formula  symmetry  theory  result
triclinic europium americium molybdenum oxide Eu2AmMoO6  P-1, no. 2  r²SCAN+U  spontaneous magnetization 1.72 T; spin polarization at the Fermi level 100 %
monoclinic sodium lithium neptunium oxide Na2LiNpO4  P2/m, no. 10  r²SCAN+U  spontaneous magnetization 0.23 T